First-principles data

When InGaAl₂O₆ (Cm, monoclinic) (biaxial ε∥ = -3%, (010) plane) is calculated with PBE, the calculated smallest direct gap is 3.235 eV.